tetragonal CsI₄Lu (space group I4̄, #82) was studied in r2SCAN+rVV10, where its V/N equals 46.5 Å3/atom.